DFT results

free-standing ZrO2 slab (parent phase: tetragonal P42/nmc, orientation: (101), cation layers: 6), 3.6 × 3.6 × 5.2 Å indexing cell, bare, 1 Zr replaced by Hf per 45 Å² cell, dopants in the top cation layer by r2SCAN+rVV10 (remark: not checked against measurements; the k-mesh can miss a band edge) -> ionisation energy (face near the dopants) 7.12 eV, ionisation energy (far face) 7.07 eV, electron affinity (face near the dopants) 2.97 eV, electron affinity (far face) 2.93 eV, computed band gap (counting any surface states) 4.15 eV